Computed values

Task: estimate the ωB97M-V//ωB97X-D3(BJ) result for gaseous TaFCl⁻ (triplet, anion of: chlorofluorotantalum) (remark: the singlet is spin-contaminated, so the true gap is probably about twice this; a ground state's spin is unsure).
Answer: ΔE(triplet → singlet) excluding zero-point energy 0.32 eV

Task: estimate the r2SCAN on HSE06 geometries result for the point defect Ti_i in diamond cubic Si (charge +1, spin 3/2, about Td symmetry, nucleus: Ti with 10 Si at 2.47 to 2.77 Å, part of the defect and with the most spin) (remark: not checked against measurements).
Answer: e²qQ/h of ⁴⁷Ti 0.00 MHz